{"formula": "single Si adatom on bare Si(100), with buckled dimers (p(2×2))", "xc": "transition-state theory on PBEsol with r²SCAN+rVV10's prefactor", "remark": "the same calculation in r2SCAN+rVV10 missed its lab check on barriers; probably depends on the cell's size", "hop frequency per pathway in the easiest direction at 25 °C [s⁻¹]": 48000, "hop frequency per pathway in the easiest direction at 100 °C [s⁻¹]": 2.1e+06, "hop frequency per pathway in the easiest direction at 250 °C [s⁻¹]": 1.5e+08, "hop frequency per pathway in the easiest direction at 400 °C [s⁻¹]": 1.6e+09}
{"formula": "quartz (SiO2)", "sg": "P3221", "case": "fluorine in an interstitial position complexed with a substitutional boron impurity at the silicon site, charge -1, spin 1/2, about C1 symmetry, nucleus: O with 2 Si at 1.66 to 1.84 Å, part of the defect and with the most spin", "xc": "DD-PBE0 on HSE06 geometries", "¹⁷O isotropic hyperfine coupling constant [MHz]": -14.3, "anisotropic ¹⁷O hyperfine coupling constant b (A∥ = a + 2b) [MHz]": -89.1, "local spin population from Voronoi analysis [electrons]": 0.521}
{"formula": "isolated system of one neutral fluorine atom and one neutral calcium atom", "case": "lowest state found, E(AB) − E(A) − E(B)", "xc": "scalar-relativistic CCSD(T)", "remark": "not checked against measurements", "two-body interaction energy at 0.4 Å separation [eV]": 844.2, "two-body interaction energy at 0.45 Å separation [eV]": 633.8, "two-body interaction energy at 0.5 Å separation [eV]": 473.0, "two-body interaction energy at 0.6 Å separation [eV]": 259.2, "two-body interaction energy at 0.7 Å separation [eV]": 144.5, "two-body interaction energy at 0.8 Å separation [eV]": 83.81}
{"formula": "isolated system of one neutral nitrogen atom and one neutral iridium atom", "case": "lowest-lying state found, central collision (b = 0), energy in the centre-of-mass frame", "xc": "scalar-relativistic PBE0", "remark": "not checked against measurements; lacks spin-orbit coupling, which matters here", "internuclear separation at closest approach for E = 1 eV [Å]": 1.277, "internuclear separation at closest approach for E = 3 eV [Å]": 1.244, "internuclear separation at closest approach for E = 10 eV [Å]": 1.163, "internuclear separation at closest approach for E = 30 eV [Å]": 1.035, "internuclear separation at closest approach for E = 100 eV [Å]": 0.849}
{"formula": "bare TiN(100)", "case": "bis(ethylbenzene)molybdenum adsorbed on a full inhibitor layer of butylphosphonic acid (bound by BuPO3H2 → PC4H10O3* + ½ H2; 5.6 per nm²), 1.78 nm² cell, gas at 10 Pa", "xc": "transition-state theory on rev-vdW-DF2//r²SCAN+rVV10", "remark": "not checked against measurements; with estimated vibrations", "log10 of the equilibrium fractional coverage of the molecular (non-dissociated) precursor state at 250 °C, ignoring its reactions": -10.9}
{"formula": "the reaction CH3Cl* → CH3* + Cl* on Al-terminated γ-TiAl(110)", "xc": "RPBE//rev-vdW-DF2", "remark": "may include the slab's own magnetism; the program warned about an electronic state", "activation energy (Ea) relative to the adsorbed reactant state [eV]": 0.89, "energy of the activated complex relative to the reactant in the gas phase [eV]": 0.92}
{"formula": "decomposition of Co(CO)4* to Co(CO)3* + CO* on Si-terminated CoSi2(111) with an overlayer of 16.1 Si atoms nm⁻²", "case": "simulation cell of 1.12 nm² in the surface plane", "xc": "rev-vdW-DF2", "remark": "the barrier may be too high, as the path starts above the reactants' lowest state", "Co-C bond length in the transition state (breaking bond) [Å]": 3.03, "modulus of the imaginary harmonic frequency of the transition structure on a rigid slab [cm^-1]": 46, "net charge on the adsorbate at the saddle point (Bader partitioning) [e]": -0.68, "zero-point vibrational energy correction to the forward reaction barrier [eV]": -0.04}
{"formula": "low-density amorphous structure of InGaZnO4 at 4.75 grams per cubic centimetre", "case": "O atom (bonded to 2 Ga and 1 Zn; 3.92 Å from the defect) at interstitial H (charge +1; as a hydroxyl; nearest metals Zn at 2.4 Å, Zn at 2.4 Å, Ga at 2.7 Å, In at 2.9 Å and Zn at 3.4 Å)", "xc": "LAK on r²SCAN geometries", "remark": "such values missed their lab check; a learned potential made the glass", "¹⁷O quadrupolar coupling constant C_Q [MHz]": 5.20}
{"formula": "La-substituted wurtzite AlN (16.7% of all cation sites) with neighboring c-plane cation layers filled one by one", "case": "Al40La8N48 periodic cell, no epitaxial constraint, relaxed lattice", "xc": "PBEsol", "κ⊥ (static, perpendicular to c, fixed strain)": 12.91, "κ33 (static, fixed strain)": 13.36}
{"formula": "pristine (101) facet of anatase TiO2", "case": "Cl atom (bonded to Mo) of intact adsorbed MoO2Cl2, surface coverage 0.86 nm⁻²", "xc": "r²SCAN ΔSCF on r²SCAN+rVV10 geometries", "remark": "its lab check passed, but had no case like this; partly dissociated, with a bond stretched by over 18%", "Cl 2p3/2 BE (vs. E_vac of the adsorbate-free surface, one-point calibration to experiment) [eV]": 204.39}
{"formula": "clean W(110) surface", "case": "ZrCl4 adsorbed on a full inhibitor layer of (dimethylamino)trimethylsilane (bound by SiMe3(NMe2) → SiC5H14N* + ½ H2; 2.0 per nm²), less one molecule per cell,, lateral cell area: 1.48 nm²", "xc": "r²SCAN+rVV10", "d_min(Cl_molecule–W_surface) [Å]": 2.52, "d_min(Zr_molecule–W_surface) [Å]": 2.74, "height of the precursor Zr atom above the topmost heavy atom of the undisturbed layer [Å]": -2.4, "total Bader charge of the adsorbed molecule [e]": -0.93}
{"formula": "Al3Lu", "sg": "Pm-3m", "case": "oxygen in an interstitial position", "xc": "r²SCAN + defect scattering theory", "remark": "not checked against measurements", "residual resistivity increase per at.% of defects, dilute limit [μΩ cm per at.%]": 14.2}
{"formula": "the gas-phase dissociative electron attachment e⁻ + TeBr(NH2) → TeBr⁻ + NH2", "xc": "CCSD(T)//ωB97X-D3(BJ)", "remark": "not checked against measurements", "reaction threshold energy from thermochemistry at 0 K [eV]": -0.06}
{"formula": "aq. reaction producing NH3 + GaFCl2(H2O) from HF + GaCl2(NH2)(H2O)", "case": "in pure water, 1 M undissociated molecules, continuum solvation only", "xc": "ωB97M-V/C-PCM//B3LYP-D4", "remark": "checked against only a few measurements", "ΔG of reaction (25 °C) [kJ/mol]": 20.8}
{"formula": "restructured hydroxylated hexagonal La2O3(0001) carrying OH, following ligand exchange of 7.5 OH nm⁻² for F", "case": "lateral cell area of 1.20 nm²", "xc": "r²SCAN+rVV10", "valence band maximum of the slab's upper half relative to vacuum [eV]": -5.71, "vacuum-referenced CBM projected on the upper half of the slab [eV]": -1.49}
{"formula": "Mo", "sg": "Im-3m", "case": "substitutional silicon", "xc": "RPBE + defect scattering theory", "residual resistivity increase per at.% of defects, dilute limit [μΩ cm per at.%]": 5.98}